* α-cristobalite SiO2(101) with 4.9 single silanols per nm², C atom (in C5MoO5; bonded to O and Mo; C-O 1.15 Å, C-Mo 1.96 Å) of the adsorbed product of the step Mo(CO)6 → Mo(CO)5* + CO, coverage 0.61 per nm²: PBEsol ΔSCF on r2SCAN+rVV10 geometries (remark: not checked against measurements; the product may have lower forms) core-level C 1s binding-energy shift (relative to C bonded to O and Mo in gaseous hexacarbonylmolybdenum) -1.60 eV
* adsorbate-free Mo (110) facet, C atom (in C10H24MoN3; bonded to 3 H and N; one of 2 alike) of reacted Mo(NtBu)2(NMe2)2 (split into C10H24MoN3 (on Mo) and C2H6N (on Mo)), coverage 0.65 × 10¹⁴ cm⁻²: PBEsol ΔSCF on r2SCAN+rVV10 geometries (remark: not checked against measurements; other products may be lower) core-level C 1s binding-energy shift (relative to C bonded to 3 H and N in gaseous Mo(NtBu)2(NMe2)2, after adding the adsorbate-free surface's work function) -0.61 eV
* a-Al₂O₃ functionalized with OH at 7.2 groups/nm², C atom (bonded to 3 H and Si; one of 3 alike) of intact adsorbed SiMe3(OMe), coverage 0.90 × 10¹⁴ cm⁻²: r2SCAN ΔSCF on r2SCAN+rVV10 geometries (remark: not checked against measurements; one small patch, and a learned potential made the glass; the surface is metastable, as it has a lower form) core-level C 1s binding-energy shift (relative to C bonded to 3 H and Si in gaseous SiMe3(OMe)) 0.03 eV, initial-state part of the C 1s shift (relative to C bonded to 3 H and Si in gaseous SiMe3(OMe)) 0.77 eV, final-state (screening) part of the C 1s shift (relative to C bonded to 3 H and Si in gaseous SiMe3(OMe)) -0.74 eV
* clean anatase-TiO₂(101) slab, C atom (bonded to H and 2 O) of intact adsorbed HCOOH, coverage 0.86 × 10¹⁴ cm⁻²: r2SCAN ΔSCF on r2SCAN+rVV10 geometries (remark: not checked against measurements; less sure, as electrons probably drifted into a level that the hole pulls down) ΔEb(C 1s) relative to the C site with bonds to H and 2 O in an isolated HCOOH molecule -0.79 eV, final-state (screening) part of the C 1s shift (relative to C bonded to H and 2 O in gaseous HCOOH) -1.96 eV
* clean Si₀.₅Ge₀.₅(100)-p(2×2) with buckled dimers, C atom (in CH3; bonded to 3 H, and to Si of the surface) of reacted AlMe3 (split into C2H6Al (on Ge and Si) and CH3 (on Si)), coverage 0.82 × 10¹⁴ cm⁻²: PBEsol ΔSCF on r2SCAN+rVV10 geometries (remark: not checked against measurements; one random arrangement of the alloy; other products may be lower) C 1s core-level shift (CLS) referenced to C coordinated by 3 H and Al in the free AlMe3 molecule -0.71 eV
* Ru(0001) with a quarter monolayer of atomic oxygen adsorbed at hcp hollows in a (2×2) arrangement, C atom (in C7H5O2Ru; bonded to H, 2 C and Ru; one of 5 alike) of reacted RuCpEt(CO)2 (split into C7H5O2Ru (on Ru) and C2H5 (on Ru)), coverage 0.99 × 10¹⁴ cm⁻²: r2SCAN ΔSCF on r2SCAN+rVV10 geometries (remark: not checked against measurements; other products may be lower) core-level C 1s binding-energy shift (relative to C bonded to H, 2 C and Ru in gaseous RuCpEt(CO)2, after adding the adsorbate-free surface's work function) -0.91 eV, initial-state part of the C 1s shift (relative to C bonded to H, 2 C and Ru in gaseous RuCpEt(CO)2, after adding the adsorbate-free surface's work function) 1.12 eV, final-state (screening) part of the C 1s shift (relative to C bonded to H, 2 C and Ru in gaseous RuCpEt(CO)2, after adding the adsorbate-free surface's work function) -2.03 eV
* β-gallium sesquioxide, carbon substituting for oxygen (CO), charge 0, on the O site with 3 Ga at 1.84 to 1.94 Å, atom: C with 1 O at 1.62 Å and 3 Ga at 1.94 to 1.97 Å, part of the defect: HSE06 ΔSCF on r2SCAN geometries (remark: such values missed their lab check) ΔEB(C 1s) relative to C_i (q = +4) -8.72 eV
* clean CoSi₂(111) surface with Si–Co–Si trilayer termination, C atom (bonded to 2 H, O and C) of intact adsorbed EtOH, coverage 0.91 × 10¹⁴ cm⁻²: PBEsol ΔSCF on r2SCAN+rVV10 geometries (remark: not checked against measurements) core-level C 1s binding-energy shift (relative to C bonded to 2 H, O and C in gaseous EtOH, after adding the adsorbate-free surface's work function) -0.40 eV
* bare Ge(100) slab with p(2×2) dimer buckling, C atom (bonded to 2 O and C) of intact adsorbed acetic acid, coverage 0.78 × 10¹⁴ cm⁻²: HSE06 ΔSCF on r2SCAN+rVV10 geometries (remark: not checked against measurements; less sure, as electrons probably drifted into a level that the hole pulls down) C 1s core-level shift (CLS) from the line of C with bonds to 2 O and to C in gas-phase AcOH -1.75 eV
* a-HfO₂ functionalized with OH at 6.7 groups/nm², C atom (bonded to 2 H, N and C; one of 3 alike) of intact adsorbed NEt3, coverage 0.84 × 10¹⁴ cm⁻²: r2SCAN ΔSCF on r2SCAN+rVV10 geometries (remark: not checked against measurements; one small patch, and a learned potential made the glass) core-level C 1s binding-energy shift (relative to C bonded to 2 H, N and C in gaseous NEt3) -1.00 eV, initial-state part of the C 1s shift (relative to C bonded to 2 H, N and C in gaseous NEt3) 0.29 eV, final-state (screening) part of the C 1s shift (relative to C bonded to 2 H, N and C in gaseous NEt3) -1.29 eV
* bare Cu(111), C atom (bonded to H and 2 C; one of 4 alike) of intact adsorbed MgCp2, coverage 1.14 per nm²: r2SCAN ΔSCF on r2SCAN+rVV10 geometries (remark: not checked against measurements; partly dissociated, with a bond stretched by over 18%; at best metastable, as a reacted form is lower) core-level C 1s binding-energy shift (relative to C bonded to H, 2 C and Mg in gaseous MgCp2, after adding the adsorbate-free surface's work function) -1.31 eV, initial-state part of the C 1s shift (relative to C bonded to H, 2 C and Mg in gaseous MgCp2, after adding the adsorbate-free surface's work function) 1.09 eV, final-state (screening) part of the C 1s shift (relative to C bonded to H, 2 C and Mg in gaseous MgCp2, after adding the adsorbate-free surface's work function) -2.40 eV
* hydroxylated m-ZrO₂(1̄11) slab with 4.5 bridge-bonded OH per nm² of surface, C atom (bonded to O and 2 C, and to O of the surface) of intact adsorbed hexafluoroacetylacetone (enol), coverage 0.75 × 10¹⁴ cm⁻²: r2SCAN ΔSCF on r2SCAN+rVV10 geometries (remark: not checked against measurements; at best metastable, as a reacted form is lower; a bond of the surface opens) C 1s binding energy shift relative to C bonded to O and 2 C in gas-phase Hhfac (heavy-atom neighbors at 1.31, 1.36 and 1.52 Å) -0.86 eV, initial-state part of the C 1s shift (relative to C bonded to O and 2 C in gaseous Hhfac, 1.31, 1.36 and 1.52 Å from its heavy neighbours) 0.15 eV, final-state (screening) part of the C 1s shift (relative to C bonded to O and 2 C in gaseous Hhfac, 1.31, 1.36 and 1.52 Å from its heavy neighbours) -1.01 eV
* Ir(111) slab with a p(2×2) array of O adatoms in threefold fcc positions (¼ monolayer), C atom (in C4H10Al; bonded to 3 H and C; one of 2 alike) of reacted AlEt3 (split into C4H10Al (on Ir and O) and C2H5 (on O)), coverage 0.98 × 10¹⁴ cm⁻²: r2SCAN ΔSCF on r2SCAN+rVV10 geometries (remark: not checked against measurements; other products may be lower) core-level C 1s binding-energy shift (relative to C bonded to 3 H and C in gaseous AlEt3, after adding the adsorbate-free surface's work function) -0.70 eV, initial-state part of the C 1s shift (relative to C bonded to 3 H and C in gaseous AlEt3, after adding the adsorbate-free surface's work function) 1.04 eV, final-state (screening) part of the C 1s shift (relative to C bonded to 3 H and C in gaseous AlEt3, after adding the adsorbate-free surface's work function) -1.74 eV
* bare Si(100) slab with p(2×2) dimer buckling, C atom (bonded to 2 H, and to 2 Si of the surface) of intact adsorbed CH2, coverage 0.85 × 10¹⁴ cm⁻²: PBEsol ΔSCF on r2SCAN+rVV10 geometries (remark: not checked against measurements) C 1s binding energy shift relative to C bonded to 4 H in gas-phase CH₄ -2.19 eV
* clean AlN(101̄0), C atom (bonded to 2 H, C and S) of intact adsorbed EtSH, coverage 1.08 × 10¹⁴ cm⁻²: HSE06 ΔSCF on r2SCAN+rVV10 geometries (remark: not checked against measurements; at best metastable, as a reacted form is lower) core-level C 1s binding-energy shift (relative to C bonded to 2 H, C and S in gaseous EtSH) -0.47 eV
* bare W(110), C atom (bonded to H, 2 C and Ru; C-C 1.41 to 1.43 Å, C-Ru 2.32 Å; one of 2 alike) of intact adsorbed Ru(EtCp)2, coverage 0.88 per nm²: PBEsol ΔSCF on r2SCAN+rVV10 geometries (remark: not checked against measurements; partly dissociated, with a bond stretched by over 18%) ΔEB(C 1s) after adding the work function Φ of the adsorbate-free surface, relative to C bound to H, 2 C and Ru in gaseous (EtCp)2Ru (1.43, 1.43 and 2.18 Å from its non-H neighbors) -0.34 eV
* SiO₂/4H-SiC structure (polar faces) after nitridation, C atom (bonded to 4 Si at 1.78 to 1.88 Å; 3.5 Å from the defect's centre; 1.6 Å into the 4H-SiC from the interface at the Si face (0001) of 4H-SiC) at interstitial H (charge +1; 1.6 Å into the amorphous SiO2 from the interface at the Si face (0001) of 4H-SiC) in a stack: PBEsol ΔSCF on HSE06 geometries (remark: atoms' shifts narrowly missed their lab check; one small model of the interface) C 1s core-level shift relative to the mean binding energy inside defect-free 4H-SiC 0.16 eV, C 1s binding energy shift due to initial-state effects, relative to the line averaged over the 4H-SiC interior before the defect is introduced 0.09 eV, C 1s binding energy shift due to final-state effects, relative to the average inside the 4H-SiC with the defect absent 0.07 eV
* bare RuAl(110), C atom (bonded to 3 H and Pt, and to Ru of the surface) of intact adsorbed Pt(MeCp)Me3, coverage 1.00 per nm²: PBEsol ΔSCF on r2SCAN+rVV10 geometries (remark: not checked against measurements; partly dissociated, with a bond stretched by over 18%; at best metastable, as a reacted form is lower) C 1s core-level shift with respect to C bound to 3 H and Pt in gaseous Pt(MeCp)Me3 after adding the adsorbate-free surface's work function -0.69 eV
* NH₂/NH-terminated a-Si₃N₄ (4.3 NH₂ nm⁻², 4.3 NH nm⁻²), C atom (bonded to H and 2 C; one of 4 alike) of intact adsorbed MgCp2, coverage 0.86 × 10¹⁴ cm⁻²: r2SCAN ΔSCF on r2SCAN+rVV10 geometries (remark: not checked against measurements; one small patch, and a learned potential made the glass; the surface is metastable, as it has a lower form; partly dissociated, with a bond stretched by over 18%) chemical shift of the C 1s binding energy against C with H, 2 C and Mg neighbours in magnesocene vapour -2.74 eV, initial-state part of the C 1s shift (relative to C bonded to H, 2 C and Mg in gaseous MgCp2) -1.62 eV, final-state (screening) part of the C 1s shift (relative to C bonded to H, 2 C and Mg in gaseous MgCp2) -1.12 eV
* bare (001) surface of C54-TiSi₂, C atom (bonded to H, N and C, and to Si of the surface) of intact adsorbed pyrrole, coverage 0.64 × 10¹⁴ cm⁻²: r2SCAN ΔSCF on r2SCAN+rVV10 geometries (remark: not checked against measurements; the thin slab distorts; the surface is metastable, as it has a lower form) core-level C 1s binding-energy shift (relative to C bonded to H, N and C in gaseous pyrrole, after adding the adsorbate-free surface's work function) -1.82 eV, initial-state part of the C 1s shift (relative to C bonded to H, N and C in gaseous pyrrole, after adding the adsorbate-free surface's work function) 0.84 eV, final-state (screening) part of the C 1s shift (relative to C bonded to H, N and C in gaseous pyrrole, after adding the adsorbate-free surface's work function) -2.66 eV
* 4H-carborundum (No. 186), hafnium substituting for silicon (HfSi), 4H polytype, charge 0, on the Si site with 4 C at 1.88 to 1.89 Å, atom: C with 3 Si at 1.85 Å and 1 Hf at 2.09 Å, 2.1 Å from the defect: PBEsol ΔSCF on r2SCAN geometries (remark: such values missed their lab check) carbon 1s core-electron binding energy minus its value at the same site in the defect-free lattice -0.58 eV, C 1s core-level shift with respect to the site-averaged pristine bulk value -0.60 eV